Q: What does optB88-vdW give for ordered Ba0.5Sr0.5O (space group P4/mmm) (remark: doubtful: the cell and its end members may not have kept one structure)?
A: The ΔH_mix relative to BaO (Fm-3m) and SrO (Fm-3m) is 53.29 meV per atom.

Task: estimate the r2SCAN+D3(BJ) result for TiSnTaSe6 (space group P3m1) ((10-10)-plane biaxial strain: +1%).
Answer: N(E) within ~0.2 eV of E_F 0.331 states/eV per atom, total energy per atom referenced to zero strain 1.220 meV per atom and average in-plane stress (tensile positive) 0.822 GPa

Task: estimate the WC result for ScSbS2 (space group C2/c) (remark: doubtful: it includes the strain energy of another functional's geometry).
Answer: formation energy from the elements -1.21 eV/atom

Task: estimate the PBEsol result for Pb2CdSn2S5 (space group R-3m) (+1.5% (0001) biaxial strain, out-of-plane dimension fixed).
Answer: calculated band gap E_g 0.16 eV